Calculated properties

Compound; System; Theory; Remark; Result
thermal atomic layer deposition of nickel on Ni(111) with nickel acetylacetonate (Ni(acac)2) followed by CH3CH2I and then H2; doses: 10 Pa for 2 s then 100 Pa for 10 s then 100 Pa for 10 s, with 5 s purges, acac: acetylacetonate; a mean-field microkinetic model on r²SCAN+rVV10//rev-vdW-DF2 (worse than guessing on published processes); "this model missed its lab check; the model has no sink for the precursor's carbon, so any that stays limits growth; self-limited growth"; "net Ni deposition per ALD cycle at 200 °C 0.53 atoms/nm²; net Ni deposition per ALD cycle at 300 °C 1.6 atoms/nm²; net Ni deposition per ALD cycle at 400 °C 1.6 atoms/nm²"
thermal ALD of NiSi on Ni/Si-terminated NiSi(010) (axes b < a < c) from Ni(acac)2, then Si2Cl6, then H2; doses: 10 Pa for 2 s then 100 Pa for 10 s then 100 Pa for 10 s, with 5 s purges, acac: acetylacetonate; a mean-field microkinetic model on r²SCAN+rVV10//rev-vdW-DF2 (worse than guessing on published processes); "this model missed its lab check; the precursor already loosens a ligand as it lands; the model has no sink for the precursor's carbon, so any that stays limits growth; saturation is unsure, as dense layers rebuild the surface; self-limited growth, with solid SiO2 favoured"; "net Ni deposition per ALD cycle at 400 °C 0.20 atoms/nm²; net Si deposition per ALD cycle at 400 °C 0.18 atoms/nm²"